Calculations on PtPdSe3S [Cm, no. 8] with OFR2 (remark: doubtful: it includes the strain energy of another functional's geometry) yield a formation energy referenced to the C2/m phases of PtPdS4 and PtPdSe4 of 3.649 meV atom⁻¹.